{"compound": "CH3NH2 adsorbed on Ni-terminated δ-Ni2Si(100) (axes b < a < c)", "method": "detailed balance with unit sticking on optB88-vdW//rev-vdW-DF2", "remark": "the same calculation in rev-vdW-DF2 missed its lab check on binding energies", "log10 k_des (s⁻¹) at 200 °C": 2.0, "log10 k_des (s⁻¹) at 300 °C": 4.5, "log10 k_des (s⁻¹) at 400 °C": 6.2}
{"compound": "amorphous In-Ga-Zn oxide (In:Ga:Zn = 1:3:6)", "system": "O atom (bonded to 1 In and 3 Zn; 3.98 Å from the defect) at interstitial H (charge -1; as a hydroxyl; nearest metals Zn at 2.4 Å, Zn at 2.5 Å, Ga at 2.8 Å, Ga at 2.9 Å and Zn at 2.9 Å)", "method": "r²SCAN", "remark": "not checked against measurements; a learned potential made the glass; it may ionize in a larger cell; metals trap two of the electrons, and in HSE06 such forms are almost never as stable as charge +1; without the cell's charged background, about 0.2 eV higher per unit of positive charge; with the core hole its sign may differ", "initial-state contribution to the O 1s binding energy shift from the average over O atoms in the defect-free film [eV]": 0.20, "initial-state chemical shift of the O 1s XPS binding energy from the same atom's defect-free value [eV]": -0.04}
{"compound": "gaseous 1,5-cyclooctadiene (cod)", "system": "C atom (bonded to 2 H and 2 C; one of 4 alike), isolated molecule", "method": "PBEsol ΔSCF on r2SCAN+rVV10 geometries", "C 1s BE (vs. E_vac, one-point calibration to experiment) [eV]": 290.52, "E_B(C 1s) − E_B(C 1s of C bonded to 4 H in gas-phase CH₄) [eV]": -0.32}
{"compound": "amorphous InGaZnO₄ with a low mass density of 5.24 g cm⁻³", "system": "O atom (bonded to 1 In and 2 Zn; 3.30 Å from the defect) at interstitial H (charge +1; as a hydroxyl; nearest metals Zn at 2.4 Å, In at 2.5 Å, In at 2.7 Å, In at 2.7 Å and Zn at 3.6 Å)", "method": "r²SCAN", "remark": "such values missed their lab check; a learned potential made the glass", "oxygen-17 quadrupolar coupling C_Q [MHz]": 5.17, "electric-field-gradient (EFG) asymmetry η": 0.14}
{"compound": "reaction MoOCl4* + Si* → MoOCl3* + SiCl* on Si-terminated hexagonal MoSi2(10-11)", "method": "r2SCAN+rVV10//rev-vdW-DF2", "remark": "the same calculation in rev-vdW-DF2 missed its lab check", "activation energy relative to the separately adsorbed reactants [eV]": 1.05}
{"compound": "transition state of the gas-phase reaction MoOF4 + Si(OH)(CH3)(OSiH3)2 → MoO(OSi(CH3)(OSiH3)2)F3 + HF", "system": "singlet path; second reactant: a molecular model of a silanol beside a methyl; surface modeled: a low-k organosilicate", "method": "ωB97X-V", "length of the forming H–F bond [angstrom]": 1.20, "BO_Mayer(H–F) of the forming bond": 0.43}
{"compound": "the gas-phase dissociative electron attachment e⁻ + XeF3 → XeF2⁻ + F", "method": "r2SCAN-D4//ωB97X-D3(BJ)", "remark": "not checked against measurements", "thermochemical threshold E_th(0 K) [eV]": -2.29}
{"compound": "p(2×2) asymmetric-dimer reconstruction of clean Si(100)", "system": "C atom (bonded to H, O and 2 C) of intact adsorbed AlMe2(OiPr), coverage 0.85 per nm²", "method": "r2SCAN on r2SCAN+rVV10 geometries", "remark": "at best metastable, as a reacted form is lower; less sure, as electrons probably drifted into a level that the hole pulls down", "net Bader charge of the core-ionized carbon atom, core-hole charge included [e]": -0.61, "extra electrons in the adsorbate's Bader volumes with the core hole relative to the ground state (overestimate of charge transfer)": 0.21}